Computed values

Calculations on V_Hf⁰ in Sr₆HfO₈ [Fm3̄m] (Hf-rich conditions) with DFT (r2SCAN) yield a change in net magnetic moment of 0.0 Bohr magnetons.
With r2SCAN with HSE06 band edges, we obtain for Liᵢ in platinum(II) sulfide [P4₂/m] a (0/+) CTL above the VBM of 1.21 eV and a (0/+) CTL below the CBM of 0.04 eV.